Simulation summary

* Zn2BaSb2, (100)-cut slab, slab thickness of about 13 Å, indexed in the ordered cell, Zn atoms nearest the surface replaced with Hg: SOGGA density of states within about 0.2 eV of the Fermi level 0.434 states/eV per atom
* tetragonal PtMg2 in I4/mcm, (101) surface plane, 14.7-Å-thick slab: PBEsol (remark: doubtful) density of states within about 0.2 eV of the Fermi level 0.374 states/eV per atom
* ZnAg2La, (11-20)-cut slab, slab thickness of about 11 Å, indexed in the ordered cell, Ag atoms nearest the surface replaced with Li: PBEsol density of states within about 0.2 eV of the Fermi level 0.951 states/eV per atom
* monoclinic LaCaO4 in Cm, (010) surface plane, 8.0-Å-thick slab: PBEsol density of states within about 0.2 eV of the Fermi level 1.012 states/eV per atom
* MnIr2Al3 in P4/mmm: mBEEF density of states within about 0.2 eV of the Fermi level 0.312 states/eV per atom, spin polarisation near the Fermi level -20.63 %, largest spin moment on one atom 2.957 μB
* tetragonal ordered Ti2Ge0.5Si0.5 in P4/mcc, (101) surface plane, 9.6-Å-thick slab: HSE06 density of states within about 0.2 eV of the Fermi level 0.443 states/eV per atom
* VMo6 in R-3m: HISS density of states within about 0.2 eV of the Fermi level 0.368 states/eV per atom
* tetragonal Co5NbTi4 in P4/mmm, (110) surface plane, 8.2-Å-thick slab: PBEsol density of states within about 0.2 eV of the Fermi level 0.791 states/eV per atom, spin polarisation near the Fermi level 2.78 %